Simulation summary

Task: estimate the r²SCAN result for Cs₂F₆Hg₃ (space group I4/mmm).
Answer: calculated E_g 1.62 eV

Task: estimate the GGA-PBE result for PPu₂Te (space group R-3m).
Answer: calculated E_g 0.00 eV

Task: estimate the r2SCAN+rVV10 result for Sb2(SO4)3 (space group C2).
Answer: calculated E_g 4.49 eV

Task: estimate the r²SCAN result for iron(II) molybdate (space group P2/c).
Answer: calculated E_g 0.00 eV

Task: estimate the r2SCAN+D3 result for calcium selenogallate (space group Pc).
Answer: calculated E_g 2.63 eV

Q: What does HSE06+D3 give for HfSSe₂Sn (space group Pmn2₁)?
A: The calculated E_g is 1.13 eV.

Q: What does GW (G₀W₀@r2SCAN) give for defect chalcopyrite HgGa2Te4 (space group I-4) (start: r²SCAN)?
A: The calculated E_g is 1.70 eV.

Q: What does HSE06 give for strontium metaborate (space group C2/c)?
A: The calculated E_g is 6.95 eV.